Computed values

r2SCAN+U predicts that triclinic Co1 Mn1 O5 Y1 (P-1) has a crystallographic density Dx of 5.16 g/cm3 and an energy relative to competing phases of 71 meV/atom.

r2SCAN predicts that Mn4Pt2Cu2N (P4/mmm) has a crystallographic density Dx of 10.76 g/cm3, an energy relative to competing phases of 50 meV/atom, an atomization energy per atom of 4.58 eV atom⁻¹ and a density of states at the Fermi level of 0.35 per eV per atom.

r2SCAN+U predicts that tetragonal Cr1 Mn2 O6 (P42/mnm) has a crystallographic density Dx of 5.12 g/cm3.

r2SCAN predicts that monoclinic N5 Ta2 V1 (C2/m) has a crystallographic density Dx of 8.31 g/cm3, an energy relative to competing phases of 130 meV/atom and an atomization energy per atom of 6.62 eV atom⁻¹.

r2SCAN predicts that trigonal Mn1 Te2 (P-3m1) has a crystallographic density Dx of 6.29 g/cm3, an atomization energy per atom of 2.99 eV atom⁻¹ and a density of states at the Fermi level of 0.407 per eV per atom. In the lab, Mn1 Te2 (Pa-3) shows a density of 6.15 g/cm³ (from lattice constant).

r2SCAN+rVV10 gives monoclinic As2 Ba4 Te1 (Cc) a crystallographic density Dx of 5.35 g/cm3, an energy relative to competing phases of -44 meV/atom and an atomization energy per atom of 4.12 eV atom⁻¹.

r2SCAN predicts that Na3RuO4 (P2/c) has a crystallographic density Dx of 4.20 g/cm3, an energy relative to competing phases of -68 meV/atom and an atomization energy per atom of 4.21 eV atom⁻¹.

r2SCAN gives MgNb2N4 (Fd-3m) a crystallographic density Dx of 5.19 g/cm3, an energy relative to competing phases of 82 meV/atom and an atomization energy per atom of 5.92 eV atom⁻¹.